First-principles data

We ran r2SCAN on A15 V3Ge in Pm-3n, #223 (+5.4% shear strain between [110] and [001]) and found that its density of states within about 0.2 eV of the Fermi level is 1.289 states/eV per atom, its energy relative to the unstrained cell is 6.005 meV/atom and its shear stress is 3.145 GPa.
We ran AM05 on cubic LaAu in Pm-3m, #221 and found that its density of states within about 0.2 eV of the Fermi level is 0.926 states/eV per atom and its mean Fermi velocity is 5.728 10⁵ m/s.
We ran r2SCAN on tetragonal Ir2PdSi2 in P4/mbm, #127 and found that its density of states within about 0.2 eV of the Fermi level is 0.320 states/eV per atom.
We ran LAK on h-ZrRuP (+1% biaxial strain in the (11-20) plane, other dimensions held) (remark: doubtful: the average over energy may be far from the value at the Fermi level itself, and can even change the other way) and found that its density of states within about 0.2 eV of the Fermi level is 0.597 states/eV per atom.
When trigonal Sc4Sb2SiP in P-3m1, #164 is calculated with HSE06, the density of states within about 0.2 eV of the Fermi level is 0.289 states/eV per atom.
We ran OFR2 on monoclinic Y4AuAsSe2 in P2/m, #10 (+1.6% uniaxial strain along [010]) and found that its density of states within about 0.2 eV of the Fermi level is 0.585 states/eV per atom.
We ran HSE06 on Au2CoSn in Fm-3m (remark: not the ground state) and found that its density of states within about 0.2 eV of the Fermi level is 0.285 states/eV per atom, its spin polarisation near the Fermi level is -40.10 % and its largest spin moment on one atom is 2.321 μB.
When antifluorite Mg2Pb is calculated with vdW-DF-cx (remark: doubtful), the density of states within about 0.2 eV of the Fermi level is 0.063 states/eV per atom.
We ran HSE06 on InNi3Sn3 in Cm and found that its density of states within about 0.2 eV of the Fermi level is 0.352 states/eV per atom.
We ran LDA on FeCo2Ni in I-4m2 (-1.6% biaxial strain in the (001) plane) and found that its density of states within about 0.2 eV of the Fermi level is 1.042 states/eV per atom, its mean Fermi velocity is 2.701 10⁵ m/s, its spin polarisation near the Fermi level is -25.13 %, its largest spin moment on one atom is 2.389 μB, its magnetocrystalline anisotropy (positive for an easy axis) is 0.070 meV/atom and its magnetocrystalline anisotropy per volume (positive for an easy axis) is 1.112 MJ/m³.
When tetragonal MgGe2 in P4_2/mnm, #136 is calculated with rev-vdW-DF2, the density of states within about 0.2 eV of the Fermi level is 0.544 states/eV per atom.
When tetragonal YGe2 in I4_1/amd, #141 (-2% biaxial strain in the (001) plane) is calculated with LDA, the density of states within about 0.2 eV of the Fermi level is 0.340 states/eV per atom, the energy relative to the unstrained cell is 9.193 meV/atom and the mean in-plane stress, positive in tension is -3.641 GPa.
We ran TM on AlB2-type TaB2 in P6/mmm, #191 (+3% biaxial strain in the (10-10) plane) and found that its density of states within about 0.2 eV of the Fermi level is 0.357 states/eV per atom, its mean Fermi velocity is 8.311 10⁵ m/s, its energy relative to the unstrained cell is 31.27 meV/atom and its mean in-plane stress, positive in tension is 17.52 GPa.
We ran LDA (VWN) on hexagonal Ga2GeN in P6_3/mmc, #194 and found that its density of states within about 0.2 eV of the Fermi level is 0.357 states/eV per atom.
When orthorhombic Mg2AlSi2 in Immm, #71 is calculated with PBEsol, the density of states within about 0.2 eV of the Fermi level is 0.352 states/eV per atom.
We ran HSE06 on MnIrNiAl in Pmmm (remark: doubtful: it relaxed to a cell whose proportions differ from the given one's by over 8%) and found that its density of states within about 0.2 eV of the Fermi level is 0.144 states/eV per atom, its spin polarisation near the Fermi level is 79.73 % and its largest spin moment on one atom is 4.072 μB.
We ran WC on orthorhombic AgCuAl in Imma, #74 and found that its density of states within about 0.2 eV of the Fermi level is 0.217 states/eV per atom.
When rhombohedral V5C4N in R-3m, #166 is calculated with PBEsol, the density of states within about 0.2 eV of the Fermi level is 0.603 states/eV per atom, the shear modulus (Hill average) is 218.7 GPa, the Young's modulus (Hill average) is 537.5 GPa, the elastic constant C11 is 615.4 GPa, the elastic constant C12 is 173.3 GPa and the elastic constant C13 is 203.5 GPa.
When monoclinic NbW2Mo4 in C2/m, #12 (at 8 GPa) is calculated with SOGGA, the density of states within about 0.2 eV of the Fermi level is 0.477 states/eV per atom.
We ran r2SCAN on trigonal Co4Pd3Ni3 in P3m1, #156 (+1% uniaxial strain along [11-20]) and found that its density of states within about 0.2 eV of the Fermi level is 1.010 states/eV per atom, its spin polarisation near the Fermi level is -71.79 % and its largest spin moment on one atom is 2.068 μB.
We ran HSE06 on Zr2CoAs2 in P63/mmc and found that its density of states within about 0.2 eV of the Fermi level is 0.121 states/eV per atom and its largest spin moment on one atom is 1.153 μB.
When tetragonal Nb7Ti in I4/mmm, #139 is calculated with HSE06, the density of states within about 0.2 eV of the Fermi level is 1.283 states/eV per atom, the elastic constant C13 is 137.7 GPa, the elastic constant C33 is 236.3 GPa, the Poisson's ratio (Hill average) is 0.431, the longitudinal speed of sound in a polycrystal is 4.998 km/s and the transverse speed of sound in a polycrystal is 1.742 km/s.
We ran HSE06 on Ba3LiMg4 in P4/mmm and found that its density of states within about 0.2 eV of the Fermi level is 0.658 states/eV per atom.
When hexagonal HfBi in P6_3/mmc, #194 is calculated with OFR2, the density of states within about 0.2 eV of the Fermi level is 0.513 states/eV per atom.
We ran N12-SX on trigonal InGa2N2Sb in P3m1, #156 and found that its density of states within about 0.2 eV of the Fermi level is 0.136 states/eV per atom.
When NbIr in P4/mmm (-1% uniaxial strain along [001]) is calculated with HSEsol, the density of states within about 0.2 eV of the Fermi level is 0.606 states/eV per atom and the mean Fermi velocity is 8.373 10⁵ m/s.
We ran r2SCAN on orthorhombic YMnGe2 in Cmcm, #63 (remark: not the ground state) and found that its density of states within about 0.2 eV of the Fermi level is 0.474 states/eV per atom, its spin polarisation near the Fermi level is -21.76 % and its largest spin moment on one atom is 3.281 μB.
We ran HSE12s on monoclinic Pt3Ni4Sn in C2/m, #12 and found that its density of states within about 0.2 eV of the Fermi level is 0.574 states/eV per atom.
We ran HLE17 on Pd3Si4 in R-3m and found that its density of states within about 0.2 eV of the Fermi level is 0.376 states/eV per atom.
We ran HSE06 on cubic Mg2Sc6O in Fm-3m, #225 and found that its density of states within about 0.2 eV of the Fermi level is 0.701 states/eV per atom.
When PtB2SiO6 in R-3 is calculated with GAM, the density of states within about 0.2 eV of the Fermi level is 1.004 states/eV per atom.
When tetragonal Pt4NiCuGa2 in P4/mmm, #123 is calculated with LDA, the density of states within about 0.2 eV of the Fermi level is 0.534 states/eV per atom.